First-principles data

## trigonal PbCdTe2 (P3m1)
PET-OMat-S (machine-learned potential) results
ΔE_f: -0.33 eV per atom

## tetragonal TaWCo6 (P4/mmm)
DFT-LDA results
remark: doubtful
ΔE_f: -0.26 eV per atom

## ThPt5 (P6/mmm)
optB86b-vdW results
remark: doubtful: it includes the strain energy of another functional's geometry
ΔE_f: -0.79 eV per atom

## orthorhombic CoPt2NiAl4 (Amm2)
PET-OMat-S (machine-learned potential) results
ΔE_f: -0.77 eV per atom

## D022 TaAl3 (I4/mmm)
DFT (PBEsol) results
ΔE_f: -0.32 eV per atom
experimental value: formation enthalpy = -26.1 kcal/mol (298 K)

## zinc-blende SnC (F-43m)
r2SCAN meta-GGA results
ΔE_f: 0.69 eV per atom

## monoclinic AlIn3P2As2 (Pm)
r2SCAN meta-GGA results
remark: doubtful: it includes the strain energy of another functional's geometry
ΔE_f: -0.45 eV per atom

## orthorhombic Ti2OTeCl2 (Pmm2)
rev-vdW-DF2 results
ΔE_f: -1.62 eV per atom

## orthorhombic Fe2CoPd (Pmmm)
MACE-MPA-0 (machine-learned potential) results
ΔE_f: 0.02 eV per atom

## monoclinic In7AlN6Sb2 (Pm)
BLYP results
ΔE_f: -0.01 eV per atom

## monoclinic SbAsF6 (Pm)
r2SCAN+D3(BJ) results
remark: doubtful: it includes the strain energy of another functional's geometry
ΔE_f: -2.38 eV per atom

## rhombohedral Sc4InN5 (R-3m)
DFT (PBE) results
remark: doubtful: it includes the strain energy of another functional's geometry
ΔE_f: -1.70 eV per atom

## monoclinic Na4InFe3O8 (C2/m)
PBE+U results
ΔE_f: -1.84 eV per atom

## tetragonal Na2Ge2Cl3Br3 (P-4m2)
DFT (PBEsol) results
ΔE_f: -1.04 eV per atom

## cubic In3GaP4 (P-43m)
DFT (PBE) results
ΔE_f: -0.27 eV per atom

## tetragonal CsGeI2Br (P4/mmm)
RPBE results
remark: doubtful: it includes the strain energy of another functional's geometry
ΔE_f: -0.91 eV per atom